{"compound": "SrBrCl3", "space_group": "P21/m", "system": "spin-restricted", "method": "r²SCAN+rVV10", "density [g/cm³]": 2.98, "cohesive energy per atom [eV per atom]": 3.21}
{"compound": "Sc3SnN", "space_group": "Pm-3m", "method": "anisotropic Eliashberg theory in PBEsol", "Tc (aniso. Eliashberg) [K]": 0.5}
{"compound": "OsIrBeB2", "space_group": "P4/nmm", "system": "wavelength: 633, thickness: 10", "method": "r²SCAN, from the optical spectrum", "plasma frequency of the Drude term [eV]": 5.03}
{"compound": "Na2WO4", "space_group": "C2/c", "method": "HSE06", "calculated bandgap [eV]": 5.4}
{"compound": "MgBe2Br6", "space_group": "C2/m", "method": "r²SCAN+rVV10", "lowest optical phonon frequency [cm^-1]": 49, "highest phonon frequency at Γ with the non-analytical term correction [cm^-1]": 587, "total hyperbolic bandwidth [cm^-1]": 247}
{"compound": "Na2TlTaSe4", "space_group": "I-42m", "method": "DD-RSH-CAM with spin-orbit coupling", "calculated lowest direct band-to-band transition energy minus band gap in DD-RSH-CAM [eV]": 0.07}
{"compound": "Th2SiN4", "space_group": "Fddd", "method": "r²SCAN, of the electrons alone, at long wavelengths", "optical refractive index": 2.634, "birefringence Δn": 0.020}
{"compound": "K3AgBr4", "space_group": "R3m", "method": "r²SCAN, of the electrons alone, at long wavelengths", "birefringence Δn": 0.057, "optical refractive index": 1.651}